Computed values

PET-OMat-S+D3(BJ) (machine-learned potential) gives ordered CdS0.5Te0.5 (No. 156) an average volume per atom of 29.8 Å3/atom.
MACE-MPA-0 (machine-learned potential) predicts that InLiSe (P4/mmm) has a bulk modulus B of 23 GPa.
PBEsol gives TaCuAl10 (R-3) (+2% uniaxial strain along [0001], other dimensions held) a density of states N(E) averaged over approximately E_F ± 0.4 eV of 0.445 states/eV per atom, a strain energy of 3.460 meV per atom and an applied uniaxial stress (σ > 0 for tension) of 3.366 GPa.
PBEsol predicts that ordered W0.5Mo0.5N (No. 156) ((0001)-plane biaxial strain: +3%, cell clamped out of plane) has a density of states N(E) averaged over approximately E_F ± 0.4 eV of 0.416 states/eV per atom, a strain energy of 45.92 meV per atom and a half-trace of the in-plane stress tensor (compression negative) of 23.09 GPa.
PBE predicts that HfZrO3S (No. 25) (remark: doubtful: it relaxed to a cell whose proportions differ from the given one's by over 8%) has a directional harmonic mean hole mass ⟨1/m_h*⟩⁻¹ of 1.411 m₀.
PBEsol gives PdIr2GeSi2 (No. 99) (pressure: 4 GPa) a computed E_gap of 0.00 eV.
PBEsol predicts that ordered In0.5Al1.5O3 (No. 8) ((010)-plane biaxial strain: +2.4%, cell clamped out of plane) has a computed E_gap of 2.82 eV.
optB86b-vdW gives Pb2F2ClBr (No. 99) (ε = +3% along [100], all other strain components zero) a directional harmonic mean hole mass ⟨1/m_h*⟩⁻¹ of 1.326 m₀.